DFT results

Compound & Case & Theory & Remark & Binding energy of the complex ((B$_{\mathrm{N}}$-B$_{\mathrm{N}}$)$^{+1}$ from B$_{\mathrm{N}}^{0}$ + B$_{\mathrm{N}}^{+1}$, energy released on pairing) [eV] \\
\hline
h-boron nitride & B-B pair (B$_{\mathrm{N}}$–B$_{\mathrm{N}}$) & PBE0 & B_N(+1) may not be converged & 3.36 \\